Computed values

Within RPBE ΔSCF on r2SCAN+rVV10 geometries, a surface Ta atom (bonded to 5 N, and to F of the adsorbate; 0.7 Å below the adsorbate-free surface's top heavy atom; one of 4 alike) beside reacted octafluorocyclobutane (split into C4F6 (on Ta) and 2 × F (on Ta)) on distorted, bare (100) slab of cubic TaN (0.65 nm⁻² coverage) (remark: its lab check passed, but had no case like this; the thin slab distorts; the surface is metastable, as it has a lower form; the slab is probably too thin, so it may be 0.4 eV off; other products may be lower) is found to have a ΔBE(Ta 4f7/2) vs. the substrate peak of 0.02 eV.

Within PBEsol ΔSCF on r2SCAN+rVV10 geometries, a Ta atom (in Cl4Ta; bonded to 4 Cl, and to O and 2 Ir of the surface) of reacted TaCl5 (split into Cl4Ta (on Ir and O) and Cl (on Ir)) on (2×2)-O_fcc/Ir(111) at θ_O = 0.25 (0.98 nm⁻² coverage) (remark: not checked against measurements; other products may be lower; less sure for a transition metal in a compound) is found to have a Ta 4f7/2 BE shift from Ta with 5 bonded Cl neighbors in TaCl5 vapor (WF of the adsorbate-free surface added) of -3.47 eV.

A Ta atom (bonded to 5 Cl, and to O of the surface) of intact adsorbed TaCl5 on (101) surface of α-cristobalite SiO2 bearing 2.4 trimethylsiloxy and 2.4 OH groups per square nanometer (0.61 nm⁻² coverage) was studied in HSE06 ΔSCF on r2SCAN+rVV10 geometries (remark: not checked against measurements; one of several forms of this termination; less sure, as electrons probably drifted into a level that the hole pulls down; less sure for a transition metal in a compound), where its shift in Ta 4f7/2 core ionisation energy relative to tantalum attached to 5 Cl in TaCl5 gas equals -1.60 eV.

A Ta atom (in Cl4Ta; bonded to 4 Cl, and to 2 O of the surface) of reacted TaCl5 (split into Cl4Ta (on In and O) and Cl (on Ga)) on amorphous InGaZnO4 with 6.9 OH per nm² (coverage 0.86 per nm²) was studied in r2SCAN ΔSCF on r2SCAN+rVV10 geometries (remark: not checked against measurements; one small patch, and a learned potential made the glass; the surface is metastable, as it has a lower form; other products may be lower; less sure for a transition metal in a compound), where its shift in Ta 4f7/2 core ionisation energy relative to tantalum attached to 5 Cl in TaCl5 gas equals -2.51 eV, its Ta 4f7/2 binding-energy shift excluding final-state relaxation, relative to Ta coordinated to 5 Cl in gaseous TaCl5 equals -1.40 eV and its final-state contribution to the Ta 4f7/2 core-level shift relative to Ta bonded to 5 Cl in gas-phase TaCl5 equals -1.11 eV.

Within RPBE ΔSCF on r2SCAN+rVV10 geometries, a Ta atom (in C8H24N4Ta; bonded to 4 N, and to Co and Si of the surface) of reacted Ta(NMe2)5 (split into C8H24N4Ta (on Co and Si) and C2H6N (on Si)) on bare CoSi2(111), ending in a Si-Co-Si trilayer (coverage 0.91 per nm²) (remark: not checked against measurements; other products may be lower; less sure for a transition metal in a compound) is found to have a core-level Ta 4f7/2 binding-energy shift (relative to Ta bonded to 5 N in gaseous Ta(NMe2)5, after adding the adsorbate-free surface's work function) of 0.02 eV.